DFT results

With PBE, we obtain for an isolated sheet of SrZrTe6 (remark: doubtful) a work function of 4.3 eV.

Calculations on an isolated sheet of ZrTiSe4 (-0.8% in-plane biaxial strain) with PBE yield a work function of 5.3 eV.

Calculations on an isolated sheet of InSbTe3 with PBEsol yield a work function of 5.1 eV.

Calculations on an isolated sheet of GeBiSbS4 (+3.2% in-plane biaxial strain) with PBE (remark: doubtful) yield a work function of 6.1 eV.

Calculations on an isolated sheet of NbSe2 (-0.75% in-plane biaxial strain) with LDA yield a work function of 5.7 eV.

Calculations on a sheet of HfTe5 with LAK yield a work function of 4.2 eV.

With MS2, we obtain for an isolated sheet of NbSnSe2Te2 (+2.4% in-plane biaxial strain) (remark: doubtful) a work function of 5.1 eV.

With PBE, we obtain for an isolated sheet of Zr3GeSSe7 (remark: doubtful) a work function of 5.7 eV.